gaseous SeS2⁻, doublet, anion of: selenium disulfide by ωB97X-D3(BJ) → distance from the selenium centre to a ligand sulfur atom 2.105 Å, θ(S–Se–S) 112 deg
gaseous SeS, name: selenium monosulfide by ωB97X-D3(BJ) → Se–S interatomic distance 2.015 Å